Computed values

| Compound | Space group | System | Method | Remark | Result |
|---|---|---|---|---|---|
| In4Se3S | R3m, rhombohedral | -1% uniaxial strain along [11-20] | r²SCAN+D3(BJ)-ATM | - | strain energy per atom 0.571 meV atom⁻¹; uniaxial stress σ (positive in tension) -0.638 GPa |
| In2GaP2Sb | Cm, monoclinic | - | r2SCAN meta-GGA | doubtful: the gap is so narrow that the bands may be inverted | directionally averaged hole effective mass (harmonic mean) 0.090 m0 |